Simulation summary

We ran r2SCAN on a H–As defect pair (H_i–As_Si) in alpha-quartz silica [P3221, trigonal] (net spin 0 μB at charge +2 and 1 μB at charge +1) (remark: it has rearranged away from the named sites; one charge is never the lowest (negative U); the pair isn't bound at some charges; such energies were too low in their lab check) and found that its vertical emission energy if radiative (electron capture at charge +2) is 1.75 eV and its vertical photoionization energy (hole release from charge +2) is 4.86 eV.
We ran RPBE on P at the coincidence interface of Ru(0001) with bcc Ta(110) (one solute atom per 0.76 nm², matched at 6:5 surface cells, rotated by 19.5°, Ta strained by 0.2% and -1.8%) (remark: not checked against measurements; an idealized interface, with no sites tried inside the Ta) and found that its segregation energy from a substitutional site in bulk Ru (negative if bound) (most stable site) is -1.15 eV.
When the reaction Ge2H6(g) → Ge2H5* + H* (dissociative adsorption) at two neighbouring top atoms (bare Si and bare Si) on Si(111) with H termination away from the reaction site (1.15 nm² cell) is calculated with r2SCAN+rVV10 (remark: this method missed its lab check on barriers), the activation barrier (from the adsorbed state) is 0.10 eV, the transition-state energy (relative to the separated reactants) is -0.27 eV and the reverse barrier is 2.48 eV.
We ran r2SCAN on an O atom (bonded to 2 In, 1 Ga and 1 Zn; 3.60 Å from the defect) at interstitial H (charge -1; as a hydroxyl; nearest metals Zn at 2.2 Å, Ga at 2.2 Å, Ga at 2.6 Å, Zn at 2.8 Å and In at 3.1 Å) in glassy InGaZnO4 (remark: not checked against measurements; a learned potential made the glass; metals trap two of the electrons, and in HSE06 such forms are almost never as stable as charge +1; includes a lasting rearrangement of the glass; without the cell's charged background, about 0.2 eV higher per unit of positive charge; with the core hole its sign may differ) and found that its initial-state O 1s binding-energy shift (relative to its element's mean in the defect-free film) is -0.34 eV and its initial-state O 1s binding-energy shift (relative to the same atom without the defect) is -1.14 eV.